When tetragonal BiGa [P4/nmm] is calculated with r²SCAN+rVV10, the density is 8.37 g cm⁻³, the energy above the convex hull of competing phases is 77 meV atom⁻¹, the cohesive energy E_c is 2.71 eV/atom and the D(E_F) is 0.31 per eV per atom. We ran r²SCAN on Mg3Ni2Si2 [Pbcm] and found that its density is 3.77 g cm⁻³, its energy above the convex hull of competing phases is -8 meV atom⁻¹, its cohesive energy E_c is 3.78 eV/atom and its D(E_F) is 0.26 per eV per atom. When Zr2GaC [P63/mmc] is calculated with r²SCAN, the density is 6.44 g cm⁻³, the energy above the convex hull of competing phases is 38 meV atom⁻¹, the cohesive energy E_c is 6.28 eV/atom and the D(E_F) is 0.30 per eV per atom. When KSbTeO6 [P-6c2] is calculated with r²SCAN+rVV10, the density is 4.57 g cm⁻³ and the cohesive energy E_c is 4.13 eV/atom. When monoclinic HfO8W2 [C2/m] is calculated with optB86b-vdW, the density is 6.93 g cm⁻³ and the energy above the convex hull of competing phases is 54 meV atom⁻¹. We ran r²SCAN+rVV10 on rhombohedral AgS2Sc [R3m] and found that its density is 4.38 g cm⁻³, its energy above the convex hull of competing phases is 10 meV atom⁻¹ and its cohesive energy E_c is 4.81 eV/atom. As measured, CaCO3 (R-3c) has a cohesive energy of 2849.3 kJ/mol (298 K, standard enthalpy of atomisation). As measured, CaCO3 (hexagonal) has a density of 2.71 g/cm³ (single crystal). When CaCO3 [P-1] is calculated with r²SCAN, the density is 2.77 g cm⁻³, the energy above the convex hull of competing phases is 7 meV atom⁻¹ and the cohesive energy E_c is 6.07 eV/atom. Measurements on MnTe2 (Pa-3) find a density of 6.15 g/cm³ (from lattice constant). When orthorhombic MnTe2 [Pnnm] is calculated with r²SCAN, the density is 6.02 g cm⁻³, the energy above the convex hull of competing phases is 26 meV atom⁻¹, the cohesive energy E_c is 2.97 eV/atom and the D(E_F) is 0.15 per eV per atom. When Mg5GaSn [P4/mmm] is calculated with r²SCAN, the density is 3.34 g cm⁻³, the energy above the convex hull of competing phases is 47 meV atom⁻¹, the cohesive energy E_c is 2.23 eV/atom and the D(E_F) is 0.26 per eV per atom. We ran r²SCANh on KAg7Cd4Si4S16 [P1] and found that its density is 4.26 g cm⁻³ and its energy above the convex hull of competing phases is 28 meV atom⁻¹. When monoclinic ReSi24Ta11 [C2] is calculated with r²SCAN, the density is 9.22 g cm⁻³, the cohesive energy E_c is 6.19 eV/atom and the D(E_F) is 0.292 per eV per atom. We ran r²SCAN on hexagonal H2LaPtTl [P6_3/mmc] and found that its density is 10.94 g cm⁻³, its energy above the convex hull of competing phases is 1 meV atom⁻¹, its cohesive energy E_c is 3.93 eV/atom and its D(E_F) is 0.46 per eV per atom.